Calculated properties

Crystal & Symmetry & System & Method & Remark & Total spin magnetic moment of the cell [Bohr magnetons] & Largest atomic spin magnetic moment [Bohr magnetons] \\
\hline
AmOCl & P4/nmm, no. 129 & Liᵢ⁰ center, 24-atom simulation cell & r2SCAN & - & 49 & 6.131 \\
SiGe₂N₄ & P2₁/m, no. 11 & B_Ge center (site 2 of 2), 1-in-8 replacement & LDA & doubtful: the moment doesn't fit the electron count, so bands are partly filled on this k-mesh & 0.547 & 0.098 \\
Ga5Al3Sb8 & Cm & neutral Sb-on-Ga antisite (site 3 of 5), 48-atom cell & LDA & - & 0.080 & 0.020 \\
Cs2TeCl4I2 & I4/mmm & neutral I-on-Te antisite, 36-atom cell & LDA & - & 0.994 & 0.337 \\
KNaTeBr6 & P312 & neutral Br interstitial, 27-atom cell & r²SCAN+D3(BJ) & - & 1 & 0.491 \\
WMo₃Se₇Te & P3m1, no. 156 & In_W center, 1-in-4 replacement & HSE06+D3(BJ) & doubtful: the moment doesn't fit the electron count, so bands are partly filled on this k-mesh & 1.5 & 0.193 \\
InAl₄P₂As₃ & I4̄m2, no. 119 & Al_As⁰ center (next to 4 Al), 30-atom simulation cell & SCAN+rVV10 & - & 2 & 0.170 \\
FrLuS₂ & P6₃/mmc, no. 194 & Gd_Lu center, 1-in-8 replacement & PBEsol & - & 7 & 6.915 \\
CuBS2 & I-42d & Au substituting for B, 1 in 8 & r2SCAN & doubtful: the moment doesn't fit the electron count, so bands are partly filled on this k-mesh & 0.596 & 0.049 \\
RbAuZnS₂ & C2/m, no. 12 & Br_S center, 1-in-12 replacement & TASK & - & 0.997 & 0.275 \\
YVO4 & I41/amd & Se substituting for V, 1 in 6 & r2SCAN & - & 1 & 0.173 \\
Ca3SiO & Imma & Cr substituting for Ca (10-fold site), 16.7% Cr & SCAN+rVV10 & - & 4.016 & 3.799 \\